* B2 CaPd, (221) face: r2SCAN meta-GGA WF 3.02 eV
* Nb2GaC MAX phase [P63/mmc], (10-10) surface: DFT (PBEsol) WF 4.14 eV
* Sc5Ge2 [C2/c], (110) surface: r2SCAN+rVV10 WF 3.12 eV
* Sm₅Ir₃ [#130], (100) face: r2SCAN meta-GGA WF 3.08 eV
* La₂Ir₂In [#15], (010) face: r2SCAN meta-GGA WF 3.21 eV
* Hf₃Te₂ [#139], (001) face: r2SCAN+D4 WF 4.04 eV
* CaAuCd [#62], (112) face: r2SCAN meta-GGA WF 3.46 eV
* Fe₄Al₃Ge [#123], (001) face: r2SCAN meta-GGA WF 5.03 eV
* Hf2IrN2 [I4/mmm], (110) surface: r2SCAN meta-GGA WF 3.45 eV
* Zr₆CN₂ [#136], (110) face: r2SCAN meta-GGA WF 3.32 eV
* cubic perovskite strontium manganite, (211) face: r2SCAN meta-GGA WF 4.78 eV
* Pd₅B [#14], (110) face: RPBE WF 4.57 eV